Calculated properties

formula  system  method  remark  result
HfAl2O5 with an amorphous structure  reaction Hf-O + HBr → Hf-Br + H-O of one molecule with one Hf-O bond, at one 2.11 Å bond picked as typical, with the attacked Hf bonded to 7 O, and the leaving O to 2 Al and 1 Hf at angles of 100° and 101° to the bond, before the molecule comes  r2SCAN+rVV10  a learned potential made the glass  atoms-in-molecules (AIM) charge on the Hf undergoing attack 2.63 e; AIM charge on the departing oxygen atom -1.53 e
amorphous HfSiO4  reaction Hf-O + HBr → Hf-Br + H-O of one molecule with one Hf-O bond, at one 1.99 Å bond picked for a low transition state, with the attacked Hf bonded to 5 O, and the leaving O to 1 Si and 1 Hf at an angle of 109° to the bond, with the molecule beside it, before it reacts  r2SCAN+rVV10  a learned potential made the glass  atoms-in-molecules (AIM) charge on the Hf undergoing attack 2.60 e; AIM charge on the departing oxygen atom -1.46 e; Bader charge q of the Br from the incoming molecule -0.23 e; net atomic charge of the transferred H from Bader analysis 0.23 e